| compound | space group | functional | result |
|---|---|---|---|
| Br8GeMn3 | R-3m | r2SCAN+U+rVV10 | maximum sphere-projected spin moment 4.57 μB |
| C18H14N2O3S | P-1 | r2SCAN+rVV10 | average electron effective mass 6.80 m_0 |
| Zn5Zr | Cmmm | r2SCAN | V/N 15.6 Å3/atom |
| Ga5InTi4 | P4/m | r2SCAN | spectral reflectance R(λ) at 450 nm 50 %; spectral reflectance R(λ) at 550 nm 50 %; spectral reflectance R(λ) at 633 nm 50 %; spectral reflectance R(λ) at 650 nm 51 % |